First-principles data

compound & symmetry & theory & formation enthalpy [eV atom⁻¹] \\
\hline
Li$_{4}$MnAlO$_{6}$ & No. 5 & r²SCAN+U & -2.3 \\
FrVBr$_{3}$ & No. 194 & r²SCAN+U+rVV10 & -1.6 \\
Sc$_{3}$Fe$_{2}$Sn$_{4}$ & No. 12 & r2SCAN & -0.4 \\
CsRbZrO3 & C2/c & r2SCAN & -2.7 \\